We ran r2SCAN+rVV10 on the anti-bixbyite Mg₃P₂(110)/cubic InP(110) interface and found that its work of separation is 1.65 J/m², its shortest distance across is 2.48 Å and its interface dipole is -0.60 eV. We ran r²SCAN on interstitial F at the GaAs/Ge(001) interface (2D concentration of 1.55×10¹⁴ atoms per cm²) and found that its energy relative to the main interface site (as an interstitial, in the interior of Ge) is 0.53 eV, its energy relative to the main interface site (as an interstitial, in the interface) is 0.00 eV and its energy relative to the main interface site (as an interstitial, in the interior of GaAs) is 0.27 eV.